formula; space group; case; functional; remark; result
substitutional Cl at the O site in amorphous InGaZnO4 quenched at 3 K/ps; -; on O site, pre-defect bond distances 1.98 Å to Zn and 2.15/2.17/2.19 Å to In; HISS; "a learned potential made the glass; not checked against measurements; one site in one model"; Fermi level, counted upwards from the conduction band minimum, at which the ion takes two electrons and parts into a neutral O vacancy and a distant ion (charge +1) 0.29 eV
gaseous VI; -; name: vanadium monoiodide; binary-encounter-Bethe (BEB) theory on Hartree-Fock orbitals with an ωB97M-V threshold; "not checked against measurements; its ionization threshold is unsure"; "kiz (Maxwellian, Te = 2 eV) 1.5e-15 m³/s; kiz (Maxwellian, Te = 3 eV) 7.9e-15 m³/s; kiz (Maxwellian, Te = 5 eV) 3.4e-14 m³/s; kiz (Maxwellian, Te = 10 eV) 1.2e-13 m³/s"
a-In-Ga-O (cation ratio In:Ga = 1:5); -; "Ga atom (bonded to 5 O; 2.39 Å from the defect) at interstitial H (charge +1; as a hydroxyl; nearest metals Ga at 2.4 Å, Ga at 2.5 Å, Ga at 2.9 Å, In at 3.0 Å and Ga at 3.1 Å)"; r²SCAN; "such values missed their lab check; a learned potential made the glass; includes a lasting rearrangement of the glass"; "⁷¹Ga QCC (C_Q) -21.0 MHz; ηQ 0.76"
Ru(0001), with a quarter layer of O in hcp hollows (2×2); -; band of the antisymmetric deformation of CH3 bonded to O (2 modes per cell) at the reacting site after the step MeOH → OMe* + H* (MeOH dissociates at a bond to H), 1.0 nm² cell; r2SCAN+rVV10; "such values missed their lab check in r2SCAN+rVV10; the product may have lower forms"; "intensity-weighted centroid of the harmonic frequencies 1462 1/cm; harmonic frequency of the deuterated isotopologue (D replacing H) 1055 1/cm"
amorphous In-Zn oxide (In:Zn = 5:1); -; "O atom (neighbours Zn at 1.99 Å (which has 4 O), In at 2.10 Å (5 O), In at 2.20 Å (5 O), In at 2.38 Å (5 O); 3.97 Å from the defect) at an O vacancy (charge +2; the missing O was bonded to 4 In; nearest metals In at 2.2 Å, In at 2.2 Å, In at 2.4 Å, In at 2.4 Å and In at 3.0 Å)"; r²SCAN; "not checked against measurements; a learned potential made the glass; without the cell's charged background, about 0.2 eV higher per unit of positive charge; with the core hole its sign may differ"; "initial-state chemical shift of the O 1s binding energy from its mean in the defect-free film 0.75 eV; initial-state O 1s core-level binding energy shift relative to the same atom in the defect-free structure 0.46 eV"
CoAl(001)/PbTiO3(001)/CoAl(001) capacitor (P4mm film, Co-terminated electrodes) under short-circuit boundary conditions; -; 16 cation-plane slab terminated by TiO2 at the bottom and PbO at the top, CoAl electrodes (CsCl structure type) strained in-plane to the film, abrupt interfaces, single domain, P down (toward the bottom interface); r2SCAN+rVV10; not checked against measurements; "εzz at the film center (relative to bulk at the same in-plane lattice) -1.7 %; mean bulk cation–anion polar displacement along the out-of-plane direction 0.41 Å"
a-Ga-Zn-O (cation ratio Ga:Zn = 1:2); -; "O atom (bonded to 1 Ga and 3 Zn; 2.88 Å from the defect) at interstitial H (charge -1; as H on metal; nearest metals Zn at 1.6 Å, Zn at 1.7 Å, Ga at 2.5 Å, Zn at 2.9 Å and Zn at 2.9 Å)"; r²SCAN; "not checked against measurements; a learned potential made the glass; usually not the lowest form at this charge; includes a lasting rearrangement of the glass; without the cell's charged background, about 0.2 eV higher per unit of positive charge; with the core hole its sign may differ"; "initial-state chemical shift of the O 1s binding energy from its mean in the defect-free film -0.01 eV; initial-state O 1s core-level binding energy shift relative to the same atom in the defect-free structure 0.21 eV"
homogeneous gas-phase protolytic reaction between W(CH3)5F and HF producing W(CH3)4F2 and CH4; -; -; transition-state theory with Eckart tunneling on r2SCAN-D4//ωB97X-D3(BJ); the same calculation in ωB97M-V missed its lab check on rates; "log10(k∞/cm³ molecule⁻¹ s⁻¹) at 100 °C -14.5; log10(k∞/cm³ molecule⁻¹ s⁻¹) at 200 °C -14.5; log10(k∞/cm³ molecule⁻¹ s⁻¹) at 300 °C -14.4; log10(k∞/cm³ molecule⁻¹ s⁻¹) at 400 °C -14.3"
amorphous In-Ga-Zn oxide (In:Ga:Zn = 1:4:1); -; "11 O atoms (those within 4 Å of the defect) at an O vacancy (charge +2; the missing O was bonded to 2 Ga and 1 Zn; nearest metals Ga at 2.2 Å, Zn at 2.5 Å, Ga at 2.9 Å, Ga at 3.0 Å and Ga at 3.2 Å)"; r²SCAN; "not checked against measurements; a learned potential made the glass; includes a lasting rearrangement of the glass; without the cell's charged background, about 0.2 eV higher per unit of positive charge"; average defect-induced change in the initial-state O 1s binding energy of the same atoms -0.12 eV
reaction Ir(EtCp)(chd)(g) + 3/2 O3(g) → Ir(s) + cyclo[C(CHCH3)CHCHCHCH](g) + C6H6(g) + 3/2 O2(g) + 3/2 H2O(g); -; chd: 1,3-cyclohexadiene; RPBE//rev-vdW-DF2; this method missed its lab check, putting depositions too far uphill; "reaction energy (electronic) -5.60 eV; ΔG at 200 °C with each gas at 1 bar -7.63 eV; ΔG at 300 °C with each gas at 1 bar -8.04 eV; ΔG at 400 °C with each gas at 1 bar -8.44 eV"
monolayer h-BN under 1.5% of biaxial tension; -; -; HSE06+D3(BJ)//r2SCAN+rVV10; a thin slab's edges, which may be those of its other face; "valence band maximum relative to the vacuum level -6.63 eV; conduction band minimum relative to the vacuum level -0.92 eV"
reaction Si3H8* → SiH3SiHSiH3* + H* on Si-terminated NiSi2(111) precovered with 1.7 PF3 per nm²; -; surface cell area 1.15 nm²; optB88-vdW//rev-vdW-DF2; "the same calculation in rev-vdW-DF2 missed its lab check on clean surfaces' barriers; an adsorbed state may be short-lived"; reverse activation barrier from the separately adsorbed products 1.54 eV
CoCl2 on Co/Si-terminated CoSi(100) with 3.4 preadsorbed N(CH3)2 per nm²; -; surface cell area 1.17 nm²; rev-vdW-DF2; -; "nearest surface Si distance from adsorbate Co 2.17 Å; shortest bond from adsorbate Co to surface Co 2.54 Å; nearest surface Co distance from adsorbate Cl 2.23 Å; longest cobalt-chlorine bond length in the adsorbate 2.31 Å"
layered hexagonal ZnS doped with 33.3 cat% Mg, held flat; -; zero pressure, one Zn32Mg16S48 SQS; DFT-LDA; not checked against measurements; "a 4.021 Å; cell length c 5.441 Å"
vitreous GeS2; -; reaction S-S + H2O → S-OH + H-S of one molecule with one S-S bond, at one 2.06 Å bond picked for a low transition state, with the attacked S bonded to 1 S and 1 Ge, and the leaving S to 1 S and 1 Ge at an angle of 100° to the bond, in the product; r2SCAN+rVV10; a learned potential made the glass; "net charge on the attacked S by Bader partitioning 0.24 e; net atomic charge of the leaving S from Bader analysis -0.33 e; Bader charge on the O atom of the molecule -1.16 e; Bader charge on the transferred H atom 0.02 e"
monoclinic HfO2; P21/c; Br on O's site, charge 0, spin 1/2, on the O site with 3 Hf at a mean 2.08 Å, about C1 symmetry, nucleus: O with 4 Hf at 2.12 to 2.21 Å, 2.12 Å from the atom with the most spin; r2SCAN on HSE06 geometries; in a test radical the isotropic part was over 25% off the all-electron value; "isotropic part of the ¹⁷O hyperfine tensor -2.96 MHz; ¹⁷O dipolar hyperfine coupling T (A∥ = a_iso + 2T) -2.94 MHz"
cubic diamond (C); -; substitutional osmium dopant, charge +1, spin 1/2, about D2d symmetry, nucleus: C with 4 C at 1.52 to 1.56 Å, 2.58 Å from the atom with the most spin, mean of 4 alike; DD-PBE0 on HSE06 geometries; -; "¹³C isotropic hyperfine parameter a_iso 36.7 MHz; ¹³C anisotropic hyperfine parameter b (A∥ = a + 2b) 4.24 MHz; atomic spin population (Voronoi partitioning) 0.032 electrons"
OH-terminated α-cristobalite SiO2(101) with 4.9 OH nm⁻² as single silanols; -; "reaction O-WF5* + H2S → O-WF4(SH)* + HF (co-reactant's ligand exchange; following O-H* + WF6 → O-WF5* + HF; the grafted W is bonded to one O of the surface), 1.63 nm² supercell"; transition-state theory on HSE06-D3(BJ)//r2SCAN+rVV10 with a ωB97M-V cluster correction; "r2SCAN+rVV10 missed its lab check on barriers; a higher saddle may lie on the way"; "log10(kf/s⁻¹) at 300 °C starting from the adsorbed pre-reaction complex -1.2; log10(kf/s⁻¹) at 400 °C starting from the adsorbed pre-reaction complex 0.3"
monoclinic ZrO2; -; magnesium at the zirconium position next to germanium at the zirconium position, charge -1, spin 1/2, about C1 symmetry, nucleus: Mg with 6 O at 2.07 to 2.32 Å, part of the defect, 2.91 Å from the atom with the most spin; PBEsol on HSE06 geometries; "this charge is never the stable one; the isotropic part lacks core polarization"; "isotropic part of the ²⁵Mg hyperfine tensor 0.09 MHz; anisotropic ²⁵Mg hyperfine coupling constant b (A∥ = a + 2b) -0.16 MHz"
aqueous Al(NH2)2(NH3)-NHAl(NH2)2(NH3) + F⁻ reaction (Al–N cleavage, AlN cluster model); -; 3 extra explicit H2O, [etchant] = 1 M, incoming ligand coordinates to the metal first; ωB97M-V/SMD//B3LYP-D4; "this method missed its lab check; includes the metal's uptake of water; the metal may hold too few waters; forms with a further bridge, which can be much lower, were left out"; G_rel of the product complex (25 °C, reference: infinitely separated reactants) -134.4 kJ/mol
thermal ALD of Rh on Rh(211) using sequential pulses of CpRh(cod), O2 and H2; -; doses: 10 Pa for 2 s then 100 Pa for 10 s then 100 Pa for 10 s, with 5 s purges, cod: 1,5-cyclooctadiene; a mean-field microkinetic model on r2SCAN+rVV10//rev-vdW-DF2 (worse than guessing on published processes); "this model missed its lab check; every site acts as a step edge in the model; the precursor already loosens a ligand as it lands; the model has no sink for the precursor's carbon, so any that stays limits growth; saturation is unsure, as dense layers rebuild the surface; the slab's lower magnetic state isn't used; self-limited growth; the cycles swing, perhaps falsely, and their mean is taken"; net growth per cycle (GPC) of Rh at 200 °C 1.1 atoms/nm²
MgO; Fm-3m; vanadium at the magnesium position, charge +2, spin 1/2, about D4h symmetry, nucleus: O with 1 V at 1.99 Å and 5 Mg at 2.13 to 2.27 Å, 1.99 Å from the atom with the most spin, mean of 4 alike; PBEsol on HSE06 geometries; -; "isotropic part of the ¹⁷O hyperfine tensor 1.32 MHz; ¹⁷O dipolar hyperfine coupling T (A∥ = a_iso + 2T) -5.71 MHz; oxygen-17 quadrupole coupling constant (QCC) -1.83 MHz; atomic spin population (Voronoi partitioning) 0.027 electrons"
fluorite CaF2; -; interstitial silver atom; r²SCAN; -; "shortest Ag–F separation, defect charge +2 2.09 Å; shortest Ag–F separation, defect charge +1 2.38 Å"
gas-phase ligand exchange between Pt(acac)2 and SiCl4 yielding Pt(acac)Cl and SiCl3OC(CH3)(CHC(CH3)(O)); -; acac: acetylacetonate; ωB97X-D3(BJ); -; "reaction entropy ΔSr (298 K, 1 bar) 65.9 J/(mol K); zero-point vibrational energy contribution to the heat of reaction -6.6 kJ/mol"
B1 PbSe; -; interstitial chromium atom; HSE; -; "shortest Cr–Se separation, defect charge +2 2.53 Å; shortest Cr–Se separation, defect charge +1 2.62 Å"
a-In-Ga-O (cation ratio In:Ga = 2:1); -; Ga atom (bonded to 4 O at 1.81 to 1.95 Å), non-defective cell, melt-quench realization 7; LAK on r2SCAN geometries; "such values missed their lab check; a learned potential made the glass; the sign means little, as η is near 1"; ⁷¹Ga QCC (C_Q) 22.2 MHz
Nb3Al; Pm-3n; freestanding 0.64 nm (110) film, 7 atomic layers thick, terminated on each side by Nb 0.92 Å above the next Al plane before relaxation, current in the [001] direction at 300 K; r²SCAN; not checked against measurements; "G_ball/W 3.80 G₀/nm; ballistic Landauer conductance per cross-sectional area G/A 0.457 ×10¹⁵ S/m²; Sharvin conductance per unit area relative to the bulk value 0.474; conductivity ratio σ/σ_bulk assuming equal, constant relaxation times 0.483"
amorphous Ga-Zn oxide (Ga:Zn = 1:5); -; "O atom (bonded to 1 Ga and 3 Zn; 3.70 Å from the defect) at interstitial H (charge +1; as a hydroxyl; nearest metals Zn at 2.4 Å, Zn at 2.5 Å, Zn at 2.5 Å, Zn at 2.6 Å and Zn at 2.8 Å)"; r²SCAN; "such values missed their lab check; a learned potential made the glass; includes a lasting rearrangement of the glass"; "C_Q(¹⁷O) 2.50 MHz; ηQ 0.85"
the reaction Hf(CH3)2Cp2* → Hf(CH3)Cp2* + CH3* on Si-terminated HfSi(210) (axes b < c < a); -; -; RPBE//rev-vdW-DF2; this method puts whole depositions too far uphill; ΔrE for separately adsorbed species 0.73 eV
the gas-phase ligand exchange RhCl3 + SiH2I2 → RhCl2I + SiH2ClI; -; -; r2SCAN-D4//ωB97X-D3(BJ); "not checked against measurements; a ground state's spin is unsure; a lower saddle may exist"; enthalpy of activation at 298 K (triplet pathway, from separated reactants) -65.5 kJ/mol
MoSi2; I4/mmm; Mo-rich by 0.2 at.%; r2SCAN + transition-state theory with r2SCAN vibrations; "this method missed its lab check on diffusion in compounds; a lower path may exist; uses lower magnetic states in which it wasn't relaxed; may not be converged with the cell's size"; "Arrhenius activation energy of the c-axis mass-transport diffusion coefficient of complete formula units (not a tracer coefficient) at 300 °C 3.23 eV; log10 Dc of whole formula units (Dc in cm²/s, net transport along c, not tracer) at 100 °C -46.9; log10 Dc of whole formula units (Dc in cm²/s, net transport along c, not tracer) at 300 °C -31.7; log10 Dc of whole formula units (Dc in cm²/s, net transport along c, not tracer) at 400 °C -27.4; c-axis Arrhenius prefactor of the net-transport diffusivity of formula units, non-tracer 0.0006 cm²/s; c-axis activation volume for net diffusive transport of whole formula units (not tracer diffusion) 0.28 atomic volumes"
dissociation of adsorbed Al(C2H5)2 into adsorbed Al(C2H5) and C2H5 on the (101) surface of θ-CuAl2, Al/Cu-terminated; -; -; r2SCAN+rVV10//rev-vdW-DF2; this method puts whole depositions too far uphill; ΔrE for separately adsorbed species -0.34 eV